TaSi2C3 (P63mc) was studied in GGA-PBEsol, where its ΔEf equals -0.01 eV atom⁻¹.
kesterite-type Ag2ZnGeS4 was studied in r2SCAN meta-GGA, where its atomic volume equals 21.5 Å³/atom.
ScPt2Sn (P63/mmc) was studied in DFT-LDA, where its average DOS within approximately ±0.2 eV of the Fermi level equals 0.450 states/eV per atom.
Within HSE06 hybrid DFT, BaAgP (P-6m2) is found to have a theoretical smallest direct gap of 1.377 eV.
MnOsAl (P4/nmm) (-2% uniaxial strain along [100]) was studied in r2SCAN meta-GGA, where its average DOS within approximately ±0.2 eV of the Fermi level equals 0.786 states/eV per atom, its E_strained − E_unstrained equals 4.606 meV atom⁻¹ and its uniaxial stress σ (positive in tension) equals -6.300 GPa.
CsSr2F5 (I4/mmm) was studied in r2SCAN meta-GGA, where its ΔEf equals -3.75 eV atom⁻¹.
NbRhNi2 (P4/mmm) was studied in HSE06 hybrid DFT, where its atomic volume equals 12.8 Å³/atom.
Within GGA-PBEsol, Ni3PdTl8 (Pm-3m) (remark: doubtful) is found to have an average DOS within approximately ±0.4 eV of the Fermi level of 0.526 states/eV per atom.
GeSiO4 (Cmmm) (+1.5% shear strain between [001] and [100]) was studied in PBEsol0, where its theoretical bandgap energy equals 5.95 eV.
Within HSE06 hybrid DFT, AgSc2AsSe2 (I-4m2) (under uniaxial strain of +3% in the [100] direction) is found to have an atomic volume of 28.1 Å³/atom.
Within HSE06 hybrid DFT, In4As2NP (Cm) (under uniaxial strain of +2% in the [001] direction) is found to have an E_strained − E_unstrained of 2.078 meV atom⁻¹ and a uniaxial stress σ (positive in tension) of 1.575 GPa.
Ba2AuAs (R-3m) was studied in PBEsol+SOC (remark: doubtful: it includes the strain energy of another functional's geometry), where its ΔEf equals -0.83 eV atom⁻¹.
TiCrRu6 (P4/mmm) was studied in r2SCAN meta-GGA, where its theoretical bandgap energy equals 0.00 eV.
TlLiCa3O4 (Cm) was studied in MACE-MPA-0 (machine-learned potential), where its frequency of the lowest Γ-point optical mode (negative values denote imaginary frequencies) equals 39.55 1/cm.
8H-carborundum (+1% (0001) biaxial strain, out-of-plane dimension fixed) was studied in HSE06 hybrid DFT, where its theoretical bandgap energy equals 2.65 eV. Measurements on unstrained SiC (8H, P63mc) find a band gap of 2.86 eV (indirect, exciton gap).
Within GGA-PBEsol, SnCd4Se5 (I-4) is found to have a polycrystalline shear modulus in the Voigt-Reuss-Hill approximation of 4.14 GPa, a Hill Young's modulus EH of 12.07 GPa, an elastic stiffness constant C11 of 53.00 GPa, an elastic stiffness constant C12 of 44.64 GPa and an elastic stiffness constant C13 of 43.68 GPa.
Within GGA-PBEsol, WCu3 (Pm-3m) is found to have an atomic volume of 12.7 Å³/atom.
Within PET-MAD-S 1.6 (machine-learned potential), Ca2Ir2AlSi (P4mm) is found to have a ΔEf of -0.80 eV atom⁻¹.
GaPSSe3 (P1) was studied in PET-MAD-S 1.6 (machine-learned potential) (remark: without LO-TO splitting), where its highest Γ-point phonon frequency equals 494 1/cm.
Within GGA-PBEsol, CdGaAlSeS2Te (P1) (on the lattice of MgGaAlSeS2Te) is found to have a static k value of 10.3.
Within r2SCAN meta-GGA, Ti2RhPtGe2 (P-6m2) is found to have an atomic volume of 15.0 Å³/atom.
Pt5Pd (P2/m) was studied in r2SCAN meta-GGA, where its average DOS within approximately ±0.4 eV of the Fermi level equals 1.460 states/eV per atom.
AuPbAs (P3m1) was studied in HSE12s, where its atomic volume equals 24.3 Å³/atom.
SrBa2PbTeSe3 (Pm) was studied in evGW0@r2SCAN, where its theoretical smallest direct gap equals 3.287 eV.
Within vdW-DF3-opt1, CdHfO3 (R-3) is found to have an atomic volume of 13.1 Å³/atom.
Within AM05, MgZn2Te3 (Imm2) is found to have a ΔEf of -0.53 eV atom⁻¹.
Cd2Ag3 (Immm) was studied in SevenNet-l3i5 (machine-learned potential) (remark: without LO-TO splitting), where its highest Γ-point phonon frequency equals 128 1/cm.
Within GGA-PBEsol, AcZn2PAs3N (Cm) (remark: doubtful: the cell and its end members may not have kept one structure) is found to have a mixing energy relative to AcZn2PN4 and AcZn2PAs4 in the I-42m structure of 54.14 meV atom⁻¹.
Within r2SCAN+D3(BJ), PNO2F6 (Cmmm) (at 1 GPa) is found to have a frequency of the lowest Γ-point optical mode (negative values denote imaginary frequencies) of 13.03 1/cm.
Ag3Cu (I4/mmm) was studied in GGA-PBEsol, where its frequency of the lowest Γ-point optical mode (negative values denote imaginary frequencies) equals 111.3 1/cm, its ρph(300 K) in the ab plane equals 2.100 uOhm cm, its phonon contribution to the c-axis resistivity at room temperature equals 1.994 uOhm cm, its electron-phonon coupling constant λ equals 0.143 and its electron mean free path at room temperature equals 41.16 nm.
Within PET-OMat-S (machine-learned potential), Au2CdGeS3Te (Cm) is found to have a Debye temperature from elastic constants of 132.9 K.
Ba4Se2STe (Pmmm) was studied in DFT-LDA, where its atomic volume equals 34.9 Å³/atom.